First-principles data

r²SCAN gives the (111) surface of Mn3TaN4 [P-43m] a surface energy of 1.6 J/m^2.

r²SCAN+U+rVV10 predicts that a (001) slab of LiCu₅V₂O₈ [P-42m] has a surface energy of 0.9 J/m^2.

r²SCAN predicts that a (331) slab of L21 Co₂FeSi has a surface energy of 2.6 J/m^2.

r²SCAN predicts that a (01-12) slab of Pt₃AlO₂ [P-3m1] has a surface energy of 1.5 J/m^2.

r²SCAN predicts that the (001) surface of TiTa2O7 [C2/m] has a surface energy of 0.6 J/m^2.

r²SCAN predicts that the (0001) surface of CuH [P63mc] (remark: may be polar) has a surface energy of 0.5 J/m^2.

r²SCAN+U gives a (301) slab of MnO [I-4m2] (remark: may be polar) a surface energy of 1.3 J/m^2.

PBEsol gives a (10-12) slab of Mn₂GeC [P6₃/mmc] a surface energy of 1.9 J/m^2.